Simulation summary

The complex formed by a Ti-on-In substitution and a N-on-O substitution in bixbyite In2O3 in Ia-3 was studied in DFT (r2SCAN) (remark: N_O–Ti_In(+5) may not be converged), where its metastable transition level above valence band (+5/+4) equals -0.04 eV.

Within r2SCAN with HSE06 band edges, a Cl-on-O substitution in Nb2Mg3O8 in Cmce (at (0, 0.0, 0.24), Wyckoff 8f) (remark: further charges may be stable) is found to have a zero phonon line (hole capture at charge 0) of 4.75 eV, a relaxation energy (hole capture at charge 0) of 0.79 eV, a mean phonon energy (hole capture at charge 0) of 84 meV, a lower bound on the Huang Rhys factor (hole capture at charge 0) of 9.4, a classical barrier to nonradiative capture (hole capture at charge 0) of 4.95 eV and an emission peak if radiative (hole capture at charge 0) of 3.96 eV.

Within r2SCAN+rVV10 with HSE06 band edges, a Si-on-Al substitution in AlAuSe2 in Ibam (in the growth regime where the defect forms most readily) is found to have a formation energy with Fermi level at valence band top (charge +1) of 0.58 eV, a formation energy with Fermi level at valence band top (charge 0) of 1.78 eV and a formation energy with Fermi level at valence band top (charge -1) of 3.05 eV.

Within hybrid DFT (HSE06), a (010)-oriented surface of GeBr2F10 in P21/c (top layer F, then F and Br, from the bulk band edges) is found to have an electron affinity of 4.5 eV.

A (001)-oriented surface of Ru2TbGe2 in I4/mmm (top layer half a plane of Tb, then Ge) was studied in DFT (r2SCAN), where its outer atoms move out from slab middle (Tb) equals -0.57 Å.

Within r2SCAN+rVV10 with HSE06 band edges, Se on Ge's site in beta-GeSe2 in P21/c (site 4e at 0.16 0.5 0.3) (remark: further charges may be stable) is found to have a transition level above valence band (+2/0) of 0.48 eV, a transition level below conduction band (+2/0) of 1.96 eV, a transition level above valence band (0/-2) of 1.79 eV and a transition level below conduction band (0/-2) of 0.65 eV.

A random mixed crystal of ZnSnxGe1−xAs2 (x = 0.25) in I-42d was studied in hybrid DFT (HSE06), where its calculated band gap with spin-orbit coupling equals 0.90 eV and its calculated gap bowing equals 0.28 eV.

A neutral In-site vacancy in ordered In0.5Al0.5N in Pmc21 (indium chemical potential at its upper limit) was studied in DFT (r2SCAN), where its unrelaxed formation energy equals 6.60 eV and its change of net moment equals 3 μB.

Within r2SCAN+U, CoBaF4 in Cc is found to have an energy above hull of 2 meV/atom and a density of 5.04 g/cm³. In the lab, CoBaF4 (Cmc21) shows a density of 4.98 g/cm³ (single crystal).

Within DFT (r2SCAN), the Mn_Sn–Sn_Mn double antisite in L21 SnMnRh2 (charge: 0) is found to have an energy to exchange two nearby atoms of 1.26 eV.

Within DFT (r2SCAN), a (100)-oriented surface of Rh5Sc3B2 in P4/mbm (top layer Sc, then Rh and, on the other side, top layer B, then Rh) is found to have a mean surface energy of 2.27 J/m² and a mean tensile surface stress averaged over directions of 1.3 N/m.

A (110)-oriented surface of Ge7Si25 in P1 (top layer Ge4Si4, then GeSi7, from the bulk band edges) was studied in hybrid DFT (HSE06), where its electron affinity equals 4.0 eV.